Relaxed structures from a DFT study of the reaction Ge-H* + InMe3 → Ge-InMe2* + CH4 (ligand exchange on a hydrogen-ended surface) on Ge(111), with one H on each top Ge atom

They can include metastable forms and reference structures, such as a clean host or a free molecule. Learned potentials proposed many of the starting structures, and made any amorphous part.

A slab (C3Ge54H27In), relaxed in r2SCAN+rVV10 with the first 27 atoms held:
85
Lattice="11.9997 0 0 -5.9999 10.3921 0 0 0 27.5" pbc="T T F"
H 0 0 6
H 4 0 6
H 8 0 6
H -2 3.464 6
H 2 3.464 6
H 6 3.464 6
H -4 6.928 6
H 0 6.928 6
H 4 6.928 6
Ge 0 0 7.541
Ge 4 0 7.541
Ge 8 0 7.541
Ge -2 3.464 7.541
Ge 2 3.464 7.541
Ge 6 3.464 7.541
Ge -4 6.928 7.541
Ge 0 6.928 7.541
Ge 4 6.928 7.541
Ge 0 2.309 8.358
Ge 4 2.309 8.358
Ge 8 2.309 8.358
Ge -2 5.773 8.358
Ge 2 5.773 8.358
Ge 6 5.773 8.358
Ge -4 9.237 8.358
Ge 0 9.237 8.358
Ge 4 9.237 8.358
Ge 0.002 2.308 10.794
Ge 4.002 2.307 10.794
Ge 8.005 2.307 10.793
Ge -1.997 5.773 10.796
Ge 2.002 5.771 10.794
Ge 6.002 5.77 10.796
Ge -3.999 9.236 10.796
Ge 0.001 9.239 10.793
Ge 3.999 9.235 10.793
Ge 10.005 1.149 11.61
Ge 2.003 1.152 11.612
Ge 6.005 1.155 11.61
Ge 0.004 4.617 11.613
Ge 4.003 4.615 11.613
Ge 8.005 4.614 11.612
Ge -1.996 8.083 11.613
Ge 1.999 8.08 11.608
Ge 6 8.08 11.612
Ge 10.006 1.146 14.048
Ge 6.009 1.156 14.048
Ge 1.998 8.081 14.046
Ge 2.005 1.152 14.052
Ge 0.006 4.614 14.052
Ge 4.003 4.615 14.053
Ge 8.011 4.597 14.054
Ge -1.983 8.093 14.055
Ge 5.985 8.084 14.055
Ge 4.01 0.01 14.837
Ge -1.984 3.449 14.837
Ge 2.006 3.459 14.838
Ge 6.004 3.462 14.842
Ge -3.995 6.924 14.779
Ge 0.006 6.921 14.841
Ge 3.99 6.921 14.837
Ge -5.992 10.39 14.842
Ge 2.006 10.388 14.834
H -3.993 6.922 16.34
H 4.024 0.024 16.374
H -1.975 3.43 16.374
H 2.009 3.458 16.379
H 6.01 3.46 16.384
H 0.007 6.923 16.383
H 3.973 6.924 16.374
H -5.992 10.385 16.384
H 2.01 10.385 16.375
H 8.55 4.225 18.233
H 5.42 6.005 18.214
H -1.947 8.725 18.226
H -3.491 9.603 18.24
H -1.915 5.119 18.26
H 5.401 7.782 18.254
In 8.003 6.909 18.588
C -2.902 5.034 18.716
C 5.831 6.887 18.706
C -2.924 8.797 18.706
H 9.233 4.769 19.767
H 5.528 6.859 19.755
H -2.765 9.057 19.755

A slab (C3Ge54H27In), relaxed in r2SCAN+rVV10 with the first 27 atoms held:
85
Lattice="11.9997 0 0 -5.9999 10.3921 0 0 0 27.5" pbc="T T F"
H 0 0 6
H 4 0 6
H 8 0 6
H -2 3.464 6
H 2 3.464 6
H 6 3.464 6
H -4 6.928 6
H 0 6.928 6
H 4 6.928 6
Ge 0 0 7.541
Ge 4 0 7.541
Ge 8 0 7.541
Ge -2 3.464 7.541
Ge 2 3.464 7.541
Ge 6 3.464 7.541
Ge -4 6.928 7.541
Ge 0 6.928 7.541
Ge 4 6.928 7.541
Ge 0 2.309 8.358
Ge 4 2.309 8.358
Ge 8 2.309 8.358
Ge -2 5.773 8.358
Ge 2 5.773 8.358
Ge 6 5.773 8.358
Ge -4 9.237 8.358
Ge 0 9.237 8.358
Ge 4 9.237 8.358
Ge 0.001 2.308 10.788
Ge 4.003 2.311 10.795
Ge 7.999 2.308 10.792
Ge -1.998 5.771 10.794
Ge 2.003 5.775 10.793
Ge 6.005 5.772 10.794
Ge -3.998 9.238 10.793
Ge 0.008 9.238 10.794
Ge 4.002 9.234 10.792
Ge 2.002 1.157 11.603
Ge 6.004 1.154 11.612
Ge 10.002 1.151 11.599
Ge 0.005 4.615 11.604
Ge 4.003 4.62 11.609
Ge 8.005 4.616 11.611
Ge -1.992 8.083 11.608
Ge 2.006 8.081 11.615
Ge 6.004 8.08 11.609
Ge 10.005 1.15 14.034
Ge 2.002 1.157 14.04
Ge 0.004 4.607 14.041
Ge 8.011 4.611 14.05
Ge 6.004 8.084 14.046
Ge 6.009 1.154 14.053
Ge 4.007 4.619 14.05
Ge -1.985 8.084 14.052
Ge 2.012 8.082 14.056
Ge 0.005 0.002 14.825
Ge 4.001 0.007 14.826
Ge 8.013 -0.001 14.833
Ge -1.99 3.452 14.831
Ge 2.008 3.462 14.831
Ge 6.008 3.462 14.835
Ge -3.991 6.925 14.814
Ge 0.015 6.913 14.824
Ge 4.012 6.925 14.836
H 0 0.009 16.365
H 3.981 0.019 16.368
H 8.029 0.009 16.373
H 10.013 3.433 16.37
H 2.004 3.458 16.373
H 6.011 3.463 16.377
H -3.986 6.926 16.358
H 0.023 6.888 16.364
H 4.019 6.926 16.379
H -0.032 9.246 17.392
H -1.388 5.362 17.947
H -4.917 8.524 18.12
H -3.999 10.046 18.113
H 8.852 5.341 18.177
In -2.227 7.944 18.418
C -0.328 9.008 18.415
C -2.212 5.773 18.531
C -4.084 9.061 18.575
H 0.459 8.398 18.859
H -0.413 9.947 18.966
H -2.065 5.471 19.571
H -4.314 9.204 19.634

A slab (C3Ge54H27In), relaxed in r2SCAN+rVV10 with the first 27 atoms held:
85
Lattice="11.9997 0 0 -5.9999 10.3921 0 0 0 27.5" pbc="T T F"
H 0 0 6
H 4 0 6
H 8 0 6
H -2 3.464 6
H 2 3.464 6
H 6 3.464 6
H -4 6.928 6
H 0 6.928 6
H 4 6.928 6
Ge 0 0 7.541
Ge 4 0 7.541
Ge 8 0 7.541
Ge -2 3.464 7.541
Ge 2 3.464 7.541
Ge 6 3.464 7.541
Ge -4 6.928 7.541
Ge 0 6.928 7.541
Ge 4 6.928 7.541
Ge 0 2.309 8.358
Ge 4 2.309 8.358
Ge 8 2.309 8.358
Ge -2 5.773 8.358
Ge 2 5.773 8.358
Ge 6 5.773 8.358
Ge -4 9.237 8.358
Ge 0 9.237 8.358
Ge 4 9.237 8.358
Ge 0.001 2.307 10.793
Ge 4.002 2.307 10.793
Ge 8.003 2.306 10.793
Ge -1.998 5.773 10.795
Ge 2.002 5.772 10.793
Ge 6.001 5.771 10.795
Ge -3.999 9.235 10.795
Ge 0.002 9.238 10.793
Ge 3.998 9.236 10.792
Ge 2.002 1.153 11.608
Ge 6.004 1.153 11.612
Ge 10.003 1.151 11.61
Ge 0.003 4.616 11.608
Ge 4.002 4.615 11.609
Ge 8.003 4.613 11.61
Ge -1.995 8.082 11.613
Ge 2.001 8.08 11.61
Ge 5.999 8.082 11.61
Ge 10.003 1.149 14.049
Ge 2.004 1.153 14.045
Ge 0.005 4.614 14.045
Ge 4.002 4.615 14.046
Ge 2.002 8.081 14.048
Ge 6.006 1.152 14.051
Ge 8.007 4.595 14.052
Ge -1.981 8.091 14.055
Ge 5.985 8.087 14.052
Ge 0.007 0.002 14.837
Ge 4.004 0.008 14.838
Ge -1.985 3.454 14.836
Ge 2.005 3.46 14.831
Ge 5.998 3.459 14.837
Ge -3.996 6.923 14.769
Ge 0.01 6.918 14.837
Ge 3.995 6.919 14.837
Ge 2.005 10.388 14.837
H 8.001 6.92 16.329
H 0.011 0.005 16.378
H 4.007 0.018 16.376
H -1.976 3.445 16.374
H 2.007 3.459 16.372
H 5.994 3.459 16.378
H 0.018 6.91 16.378
H 3.988 6.917 16.375
H 2.011 10.385 16.378
H 7.964 4.237 17.901
H -1.656 8.215 17.859
H 5.743 8.336 17.96
H 5.265 6.716 18.508
H -2.43 4.608 18.558
In -3.975 6.91 18.564
H -2.757 9.399 18.589
C 8.501 4.789 18.674
C 5.948 7.547 18.686
C -2.374 8.381 18.664
H 8.186 4.393 19.642
H -1.841 8.279 19.611
H 5.748 7.951 19.681

A slab (C2Ge54H23In), relaxed in r2SCAN+rVV10 with the first 27 atoms held:
80
Lattice="11.9997 0 0 -5.9999 10.3921 0 0 0 27.5" pbc="T T F"
H 0 0 6
H 4 0 6
H 8 0 6
H -2 3.464 6
H 2 3.464 6
H 6 3.464 6
H -4 6.928 6
H 0 6.928 6
H 4 6.928 6
Ge 0 0 7.541
Ge 4 0 7.541
Ge 8 0 7.541
Ge -2 3.464 7.541
Ge 2 3.464 7.541
Ge 6 3.464 7.541
Ge -4 6.928 7.541
Ge 0 6.928 7.541
Ge 4 6.928 7.541
Ge 0 2.309 8.358
Ge 4 2.309 8.358
Ge 8 2.309 8.358
Ge -2 5.773 8.358
Ge 2 5.773 8.358
Ge 6 5.773 8.358
Ge -4 9.237 8.358
Ge 0 9.237 8.358
Ge 4 9.237 8.358
Ge 0.002 2.308 10.794
Ge 4.002 2.308 10.795
Ge 8 2.309 10.794
Ge -1.998 5.771 10.793
Ge 2.002 5.771 10.795
Ge 6.003 5.774 10.794
Ge -3.999 9.236 10.793
Ge 0.001 9.236 10.796
Ge 4.003 9.234 10.793
Ge 2.004 1.153 11.612
Ge 6.003 1.152 11.615
Ge 10.001 1.151 11.604
Ge 0.003 4.617 11.614
Ge 4.005 4.617 11.612
Ge 8.004 4.618 11.613
Ge -1.999 8.079 11.607
Ge 2.004 8.08 11.612
Ge 6.004 8.081 11.613
Ge 10.005 1.151 14.04
Ge -2.02 8.063 14.046
Ge 2.002 1.152 14.052
Ge 6.004 1.151 14.058
Ge 0.004 4.614 14.055
Ge 4.008 4.617 14.053
Ge 8.011 4.642 14.053
Ge 2.006 8.078 14.053
Ge 6.031 8.071 14.052
Ge 2.008 3.461 14.834
Ge 6.017 3.467 14.828
Ge 10.001 3.457 14.827
Ge -0.003 6.928 14.827
Ge 4.018 6.93 14.828
Ge -1.998 10.376 14.825
Ge 2.01 10.388 14.832
Ge 6.003 10.384 14.826
Ge -3.998 6.923 14.94
H -0.004 0.009 16.369
H 10.011 3.436 16.369
H 2.01 3.458 16.378
H 6.019 3.477 16.375
H -0.003 6.932 16.372
H 4.023 6.922 16.374
H -2.006 10.362 16.372
H 2.019 10.389 16.375
In -3.882 6.983 17.567
H -1.6 5.566 18.101
H 5.917 8.486 18.22
H 8.995 4.565 18.468
H -4.619 9.436 18.485
C -2.585 5.567 18.567
C 6.929 8.451 18.622
H -2.491 5.813 19.624
H 6.895 8.221 19.687

A slab (C2Ge54H23In), relaxed in r2SCAN+rVV10 with the first 27 atoms held:
80
Lattice="11.9997 0 0 -5.9999 10.3921 0 0 0 27.5" pbc="T T F"
H 0 0 6
H 4 0 6
H 8 0 6
H -2 3.464 6
H 2 3.464 6
H 6 3.464 6
H -4 6.928 6
H 0 6.928 6
H 4 6.928 6
Ge 0 0 7.541
Ge 4 0 7.541
Ge 8 0 7.541
Ge -2 3.464 7.541
Ge 2 3.464 7.541
Ge 6 3.464 7.541
Ge -4 6.928 7.541
Ge 0 6.928 7.541
Ge 4 6.928 7.541
Ge 0 2.309 8.358
Ge 4 2.309 8.358
Ge 8 2.309 8.358
Ge -2 5.773 8.358
Ge 2 5.773 8.358
Ge 6 5.773 8.358
Ge -4 9.237 8.358
Ge 0 9.237 8.358
Ge 4 9.237 8.358
Ge 0.002 2.308 10.795
Ge 4.001 2.308 10.795
Ge 8.002 2.307 10.795
Ge -1.998 5.774 10.793
Ge 2.002 5.772 10.795
Ge 6 5.772 10.793
Ge -3.997 9.235 10.794
Ge 0 9.235 10.793
Ge 4.005 9.237 10.796
Ge 2.003 1.151 11.611
Ge 6.003 1.151 11.609
Ge 10.004 1.154 11.618
Ge 0.002 4.617 11.612
Ge 4.003 4.617 11.615
Ge 8.002 4.618 11.603
Ge -1.997 8.08 11.616
Ge 2.003 8.082 11.605
Ge 6.006 8.079 11.612
Ge 6.004 1.151 14.048
Ge 7.997 4.644 14.04
Ge 2.003 8.08 14.043
Ge 2.005 1.149 14.051
Ge 10.005 1.153 14.063
Ge 0.003 4.619 14.053
Ge 4.003 4.615 14.057
Ge -2.019 8.065 14.057
Ge 6.023 8.062 14.053
Ge 2.003 3.458 14.835
Ge 6.012 3.462 14.826
Ge 9.992 3.474 14.824
Ge 0.001 6.93 14.827
Ge 4.006 6.929 14.826
Ge -5.99 10.376 14.83
Ge -1.994 10.38 14.828
Ge 2.003 10.386 14.832
Ge -3.995 6.923 14.937
H 4.004 0 16.373
H -2.016 3.5 16.373
H 2.005 3.456 16.378
H 6.018 3.453 16.369
H 0.021 6.925 16.371
H 3.995 6.938 16.37
H -5.975 10.368 16.377
H 2 10.375 16.375
In 8.048 6.732 17.56
H 5.498 5.777 17.976
H -1.76 8.313 18.061
C 6.41 5.741 18.569
C -2.219 7.492 18.61
H 6.683 4.694 18.719
H -1.487 6.686 18.696
H 6.236 6.196 19.544
H -2.493 7.823 19.612

A slab (C2Ge54H23In), relaxed in r2SCAN+rVV10 with the first 27 atoms held:
80
Lattice="11.9997 0 0 -5.9999 10.3921 0 0 0 27.5" pbc="T T F"
H 0 0 6
H 4 0 6
H 8 0 6
H -2 3.464 6
H 2 3.464 6
H 6 3.464 6
H -4 6.928 6
H 0 6.928 6
H 4 6.928 6
Ge 0 0 7.541
Ge 4 0 7.541
Ge 8 0 7.541
Ge -2 3.464 7.541
Ge 2 3.464 7.541
Ge 6 3.464 7.541
Ge -4 6.928 7.541
Ge 0 6.928 7.541
Ge 4 6.928 7.541
Ge 0 2.309 8.358
Ge 4 2.309 8.358
Ge 8 2.309 8.358
Ge -2 5.773 8.358
Ge 2 5.773 8.358
Ge 6 5.773 8.358
Ge -4 9.237 8.358
Ge 0 9.237 8.358
Ge 4 9.237 8.358
Ge 0.003 2.309 10.794
Ge 4.004 2.308 10.795
Ge 8.002 2.308 10.794
Ge -1.997 5.772 10.793
Ge 2.003 5.772 10.794
Ge 6.003 5.774 10.793
Ge -3.998 9.235 10.794
Ge -0.002 9.236 10.798
Ge 4.002 9.235 10.793
Ge 2.005 1.153 11.609
Ge 6.004 1.153 11.616
Ge 10.003 1.151 11.607
Ge 0.004 4.617 11.612
Ge 4.006 4.617 11.61
Ge 8.005 4.617 11.606
Ge -2.001 8.078 11.618
Ge 2.003 8.081 11.61
Ge 6.003 8.082 11.61
Ge 2.007 1.152 14.049
Ge 10.008 1.152 14.045
Ge 4.009 4.618 14.05
Ge 8.014 4.648 14.043
Ge 2.006 8.079 14.05
Ge 6.03 8.068 14.049
Ge 6.01 1.152 14.06
Ge 0.007 4.615 14.053
Ge -2.013 8.066 14.063
Ge -1.997 3.462 14.823
Ge 2.01 3.461 14.832
Ge 6.023 3.472 14.821
Ge 0.005 6.925 14.833
Ge 4.016 6.929 14.824
Ge -5.991 10.383 14.823
Ge -1.994 10.383 14.831
Ge 2.014 10.387 14.835
Ge -3.998 6.928 14.939
H 0.016 0.005 16.367
H -1.988 3.448 16.365
H 2.014 3.46 16.376
H 6.032 3.494 16.37
H 0.016 6.922 16.378
H 4.015 6.918 16.368
H -2.003 10.384 16.377
H 2.026 10.38 16.378
In 7.845 6.749 17.559
H 5.711 8.452 17.945
H -1.712 5.642 18.143
H 9.006 4.483 18.504
C -2.697 5.53 18.594
C 6.197 7.713 18.579
H 5.464 6.951 18.854
H 6.556 8.19 19.492
H -2.653 5.793 19.651
